Simulation summary

formula, symmetry, method, result
MoIrGe2, P21, MS2, theoretical band gap Eg 0.0 eV
Ge2SeS, P4/mmm, PBEsol, volume 20 A^3/atom